Computed values

tetragonal InZrHf (P4/nmm) by r2SCAN+SOC (remark: doubtful: it includes the strain energy of another functional's geometry) → energy of formation -0.20 eV per atom
Ta4AlGe (I422) by PET-OMAD-S (machine-learned potential) → energy of formation -0.29 eV per atom
tetragonal AlAgTe2 (P-4m2) by MS2 (remark: doubtful: it includes the strain energy of another functional's geometry) → energy of formation -0.33 eV per atom
HfMoNiSi2 (I-4m2) by r2SCAN+rVV10 → energy of formation -0.43 eV per atom
KRhS2 (R-3m) by GGA-PBEsol → energy of formation -0.54 eV per atom
orthorhombic B2NP (Pmc21) by PET-MAD-S 1.6+D3(BJ) (machine-learned potential) → energy of formation -0.47 eV per atom
tetragonal PbTlI3 (I4/mcm) by GGA-PBEsol → energy of formation -0.71 eV per atom
monoclinic ScGe2SbS5 (Cm) by optB88-vdW → energy of formation -0.88 eV per atom